r²SCAN+rVV10 predicts that a single Cu adatom at a close-packed step on Cu(100) (remark: this method missed its lab check on barriers) has an Ed on the upper terrace (hop mechanism) of 0.618 eV, a ledge diffusion barrier, hopping at the foot of the step of 0.391 eV, an Ea for step descent by hopping (initial state at the upper step edge) of 0.899 eV, an excess energy of the hop-down transition state over the terrace-hop transition state of 0.343 eV, an Eex for descent of the step (from the upper edge) of 0.608 eV and a saddle-point energy for step descent by exchange relative to the terrace-diffusion saddle point of 0.052 eV.